DFT results

zincblende indium phosphide [#216], Ag(In), spin-polarized, total moment 2 μB at charge state 0 and 1 μB at charge state -1 | HISS (remark: such values missed their lab check) | emission FWHM at 0 K for electron capture in charge state 0: 0.13 eV | PL FWHM (0 K, hole capture, initial charge -1): 0.12 eV
α-quartz silica, nearest-neighbor As(Si)–C(O) pair, spin-polarized, total moment 0 μB at charge state +1 and 1 μB at charge state 0 | r2SCAN (remark: it has rearranged away from the named sites; the same atoms are lower as another defect; such values missed their lab check) | emission FWHM at 0 K for electron capture in charge state +1: 0.66 eV
B3 aluminum arsenide, O(As), spin-polarized, total moment 0 μB at charge state +1 and 1 μB at charge state 0 | HSE06 (remark: such values missed their lab check) | emission FWHM at 0 K for electron capture in charge state +1: 0.13 eV | PL FWHM (0 K, hole capture, initial charge 0): 0.26 eV
zinc-blende GaAs [F-43m], interstitial Ta, net spin 3 μB at charge +2 and 2 μB at charge +1 | HSE06 (remark: such values missed their lab check) | emission FWHM at 0 K for electron capture in charge state +2: 0.12 eV | PL FWHM (0 K, hole capture, initial charge +1): 0.14 eV
monoclinic HfO2 [P21/c], Mg on Hf's site next to Ti on Hf's site, net spin 1 μB at charge -1 and 0 μB at charge -2 | HISS (remark: one charge is never the lowest (negative U); such values missed their lab check) | emission FWHM at 0 K for electron capture in charge state -1: 0.58 eV
rutile titanium dioxide [#136], Ru(Ti), total magnetic moment 3 μB for q = +1 and 2 μB for q = 0, metastable configuration at q = +1 | HSE06 (remark: depends on the cell's size; such values missed their lab check) | emission FWHM at 0 K for electron capture in charge state +1: 0.49 eV
zincblende boron nitride, vanadium-for-boron substitution, spin-polarized, total moment 0 μB at charge state +2 and 1 μB at charge state +1 | r2SCAN (remark: such values missed their lab check) | emission FWHM at 0 K for electron capture in charge state +2: 0.60 eV
monoclinic gallium(III) oxide, nearest-neighbor S(O)–H(i) pair, O site in a shell of 3 Ga, mean radius 1.91 Å, charge states +2 and +1 with net moments of 1 μB and 0 μB respectively | HISS (remark: one charge is never the lowest (negative U); the pair isn't bound at some charges; such values missed their lab check) | emission FWHM at 0 K for electron capture in charge state +2: 0.52 eV
bixbyite indium(III) oxide, nearest-neighbor Mg(In)–V(In) pair, on In bonded to 6 O at 2.18 Å on average and In bonded to 6 O at 2.19 Å on average, magnetization 3 μB per cell at charge +1 and 2 μB per cell at charge 0 | HSE06 (remark: the same atoms are lower as another defect; such values missed their lab check) | emission FWHM at 0 K for electron capture in charge state +1: 0.47 eV
wurtzite AlN [P63mc], Co on Al's site, net spin 3 μB at charge -1 and 2 μB at charge -2 | r2SCAN (remark: such values missed their lab check) | PL FWHM (0 K, hole capture, initial charge -2): 0.52 eV
wurtzite GaN [P63mc], Li on Ga's site next to Sc on Ga's site, net spin 2 μB at charge 0 and 1 μB at charge -1 | HISS (remark: the spin is unsure; such values missed their lab check) | emission FWHM at 0 K for electron capture in charge state 0: 0.48 eV
beta-silicon nitride, Tc(Si), total magnetic moment 1 μB for q = -2 and 0 μB for q = -3, metastable configuration at q = -3 | DD-r2SCAN (remark: one charge is never the lowest (negative U); a lower electronic state was found; such values missed their lab check) | PL FWHM (0 K, hole capture, initial charge -3): 0.50 eV